Computed values

* TiPd5Cu2 [I4/mmm]: r2SCAN meta-GGA E<sub>f</sub> -0.41 eV per atom
* Ca2OS [Pmmn]: HSE06 hybrid DFT E<sub>f</sub> -2.59 eV per atom
* YRuSn<sub>2</sub> [Cmcm]: r2SCAN meta-GGA E<sub>f</sub> -0.57 eV per atom
* Sr<sub>3</sub>Ca<sub>5</sub> [Cmmm]: PET-OMat-S (machine-learned potential) E<sub>f</sub> 0.02 eV per atom
* La3IrPt [C2/m]: optPBE-vdW (remark: doubtful: it includes the strain energy of another functional's geometry) E<sub>f</sub> -0.87 eV per atom
* CsYCdBr<sub>6</sub> [P312]: optB88-vdW (remark: doubtful: it includes the strain energy of another functional's geometry) E<sub>f</sub> -1.87 eV per atom
* CaLa<sub>2</sub>AgAu<sub>5</sub> [Amm2]: PET-OMat-S (machine-learned potential) E<sub>f</sub> -0.72 eV per atom
* W<sub>5</sub>Cr [C2/m]: MACE-MPA-0 (machine-learned potential) E<sub>f</sub> 0.04 eV per atom
* Ag3Cu [P-6m2]: DFT (PBEsol) E<sub>f</sub> 0.08 eV per atom
* rutile-type calcium dichloride: DFT (PBEsol) E<sub>f</sub> -2.47 eV per atom; vs expt.: CaCl2 (Pnnm): formation enthalpy -795.4 kJ/mol, or -2.748 eV/atom (298 K)
* Ga<sub>2</sub>S<sub>2</sub>Te [I4<sub>1</sub>md]: SG4 E<sub>f</sub> -0.53 eV per atom
* PbCdSnTe<sub>3</sub> [Imm2]: PET-OMAD-S (machine-learned potential) E<sub>f</sub> -0.31 eV per atom
* K<sub>2</sub>LiGaAs<sub>2</sub> [Cmce]: PBEsol+D3 (remark: doubtful: it includes the strain energy of another functional's geometry) E<sub>f</sub> -0.62 eV per atom
* Ti3Pd3Ge2Si [P-62m]: HSE06 hybrid DFT (remark: doubtful: it includes the strain energy of another functional's geometry) E<sub>f</sub> -0.84 eV per atom
* Hf2TaSSe5 [Cm]: HSE06+D3(BJ) (remark: doubtful: it includes the strain energy of another functional's geometry) E<sub>f</sub> -1.33 eV per atom
* Ra<sub>2</sub>CaWO<sub>6</sub> [Fm-3m]: r2SCAN meta-GGA E<sub>f</sub> -3.04 eV per atom
* Cs2KMoBrCl5 [I4mm]: DFT (PBEsol) E<sub>f</sub> -1.60 eV per atom
* ScAlTa<sub>2</sub>O<sub>8</sub> [P1]: r2SCAN meta-GGA E<sub>f</sub> -3.32 eV per atom
* Pt<sub>3</sub>Ni<sub>5</sub> [R3m]: MACE-MPA-0 (machine-learned potential) E<sub>f</sub> 0.02 eV per atom
* MnFe<sub>2</sub>Ni<sub>3</sub> [P4/mmm]: DFT (PBEsol) E<sub>f</sub> -0.02 eV per atom
* La<sub>2</sub>TaNbO<sub>8</sub> [C2]: HSE06 hybrid DFT E<sub>f</sub> -3.37 eV per atom
* Ca2LaAu2 [P4/mbm]: TM (remark: doubtful: it includes the strain energy of another functional's geometry) E<sub>f</sub> -0.51 eV per atom
* PbSb2O6-type calcium metaantimonate: MACE-MPA-0 (machine-learned potential) E<sub>f</sub> -2.09 eV per atom
* NbPt<sub>4</sub>Pd<sub>2</sub> [C2/m]: PET-OMAD-S (machine-learned potential) E<sub>f</sub> -0.40 eV per atom
* scandium dioxide [C2/m]: DFT (PBEsol) E<sub>f</sub> -2.99 eV per atom
* CaRh<sub>2</sub>B<sub>2</sub> [Fddd]: HSE06 hybrid DFT (remark: doubtful: it includes the strain energy of another functional's geometry) E<sub>f</sub> -0.74 eV per atom
* RuNi<sub>2</sub>Pt<sub>3</sub> [Amm2]: HSE06 hybrid DFT (remark: doubtful: it includes the strain energy of another functional's geometry) E<sub>f</sub> -0.17 eV per atom
* Ga<sub>2</sub>GeO<sub>5</sub> [C2/c]: r²SCAN+rVV10 (remark: doubtful: it includes the strain energy of another functional's geometry) E<sub>f</sub> -2.00 eV per atom
* Cd<sub>2</sub>Hg<sub>2</sub>SeTe<sub>3</sub> [P-4m2]: r²SCAN+D4+SOC E<sub>f</sub> -0.41 eV per atom
* SrCdAsI [R-3m]: PET-OMat-S+D3(BJ) (machine-learned potential) E<sub>f</sub> -1.12 eV per atom
* CaLa4Ag5 [P4/mmm]: DFT (PBEsol) E<sub>f</sub> -0.24 eV per atom
* CdHgMgO<sub>3</sub> [Cc]: DFT (PBEsol) E<sub>f</sub> -1.33 eV per atom